Simulation summary

r2SCAN predicts that HfZrBi (I4mm) has an average QTAIM atomic volume of Hf of 21.3 Å³, an average QTAIM atomic volume of Zr of 19.0 Å³ and an average QTAIM atomic volume of Bi of 29.3 Å³.
r2SCAN gives Ca2Ga7Ge (P-4m2) an average QTAIM atomic volume of Ca of 15.1 Å³, an average QTAIM atomic volume of Ga of 21.2 Å³ and an average QTAIM atomic volume of Ge of 23.4 Å³.
r2SCAN predicts that AgMg3Se4 (Pm-3m) has an average QTAIM atomic volume of Ag of 17.5 Å³, an average QTAIM atomic volume of Mg of 6.1 Å³ and an average QTAIM atomic volume of Se of 32.1 Å³.
r2SCAN gives V5Mn (Imma) an average QTAIM atomic volume of V of 12.5 Å³ and an average QTAIM atomic volume of Mn of 15.4 Å³.